DFT results

| formula | space group | case | functional | result |
|---|---|---|---|---|
| K₂Cu₂Cd(CN)₆ | C2/m, monoclinic | - | DFT (r2SCAN) | atomic volume 18 Å3/atom |
| Ba₃Cr₂O₈ (barium chromate(V)) | R3̄m, rhombohedral | - | DFT (r2SCAN) | E_form -2.7 eV atom⁻¹ |
| NaBeAs | P2₁3, cubic | - | DFT (r2SCAN) | net spin moment 0.0 μ_B/atom |
| NaYb₂F₅ | Pbam, orthorhombic | - | DFT (r2SCAN) | E_form -3.7 eV atom⁻¹ |
| YV₆Sn₄ | R3̄m, rhombohedral | no spin | DFT (r2SCAN) | atomic volume 18 Å3/atom |
| Ac2Pt2Pb | P4/mbm | - | DFT (PBE) | atomic volume 28 Å3/atom |
| YCo₂P₂ | I4/mmm, tetragonal | - | DFT (r2SCAN) | atomic volume 14 Å3/atom |
| Ca (calcium metal) | Im3̄m, cubic | - | DFT (r2SCAN) | E_form 0.0 eV atom⁻¹ |